- NbBr2Cl2 (space group Cm): r2SCAN+D4 enthalpy of formation -1.3 eV/atom